Y₄Ga₂N (space group I4/mmm, tetragonal) by r²SCAN -> magnitude of the N quadrupole coupling constant 1.85 MHz, frequency of the uppermost N NQR line 1.39 MHz
Ba₂NF (space group R3̄m, rhombohedral) by r²SCAN -> magnitude of the N quadrupole coupling constant 0.263 MHz, frequency of the uppermost N NQR line 0.197 MHz, F-site Vzz -0.40 ×10²¹ V/m², ηQ(F) 0.00
Sc₄Ge₂N (space group I4/mmm, tetragonal) by r²SCAN -> magnitude of the N quadrupole coupling constant 1.47 MHz, frequency of the uppermost N NQR line 1.10 MHz
LiSr₃Be₃(BO₃)₃F₄ (space group R3m, rhombohedral) by r²SCAN -> magnitude of the Sr quadrupole coupling constant 19.2 MHz, frequency of the uppermost Sr NQR line 3.16 MHz, Be-site Vzz 0.73 ×10²¹ V/m², ηQ(Be) 0.10, magnitude of the Be quadrupole coupling constant 0.936 MHz, frequency of the uppermost Be NQR line 0.469 MHz
Bi₂Cu₂O₂TeS (space group P4mm, tetragonal) by r²SCAN -> magnitude of the S quadrupole coupling constant 3.91 MHz, frequency of the uppermost S NQR line 1.95 MHz
Cu2Ge(PO4)2(OH)2·4H2O (space group P21/c) by r2SCAN+U -> magnitude of the Ge quadrupole coupling constant 37.6 MHz, frequency of the uppermost Ge NQR line 6.15 MHz, P-site Vzz -1.81 ×10²¹ V/m², ηQ(P) 0.76
CuGaSeS (space group I2₁2₁2₁, orthorhombic) by r²SCAN -> magnitude of the Ga quadrupole coupling constant 2.23 MHz, frequency of the uppermost Ga NQR line 1.12 MHz, Se-site Vzz -16.9 ×10²¹ V/m², ηQ(Se) 0.86, S-site Vzz -7.77 ×10²¹ V/m², ηQ(S) 0.71
(H3O)SO3Cl (space group Pnma) by r2SCAN+rVV10 -> magnitude of the Cl quadrupole coupling constant 66.9 MHz, frequency of the uppermost Cl NQR line 33.4 MHz
palladium cobalt oxide delafossite by r2SCAN+U -> magnitude of the O quadrupole coupling constant 2.17 MHz, frequency of the uppermost O NQR line 0.650 MHz
CaLaCuS₃ (space group Pnma, orthorhombic) by r²SCAN -> magnitude of the La quadrupole coupling constant 30.9 MHz, frequency of the uppermost La NQR line 6.61 MHz, Cu-site Vzz -2.09 ×10²¹ V/m², ηQ(Cu) 0.24, magnitude of the Cu quadrupole coupling constant 11.1 MHz, frequency of the uppermost Cu NQR line 5.61 MHz
SrAl₂Si₂O₈ (strontium aluminosilicate) (space group P3̄c1, trigonal) by r²SCAN -> magnitude of the Al quadrupole coupling constant 3.35 MHz, frequency of the uppermost Al NQR line 1.01 MHz, Si-site Vzz -1.07 ×10²¹ V/m², ηQ(Si) 0.00
Pd8Ge2As (space group C2/m) by r²SCAN -> magnitude of the As quadrupole coupling constant 15.8 MHz, frequency of the uppermost As NQR line 8.51 MHz